First-principles data

## InGaZnO4 in the amorphous state, In atom (bonded to 5 O; 3.23 Å from the defect) at an O vacancy (charge 0; the missing O was bonded to 3 In; nearest metals In at 1.7 Å, In at 1.8 Å, In at 2.1 Å, Zn at 3.1 Å and In at 3.2 Å)
HSE06 on r2SCAN geometries results
remark: such values missed their lab check, which had only other elements; a learned potential made the glass
¹¹⁵In NQCC (C_Q): 207 MHz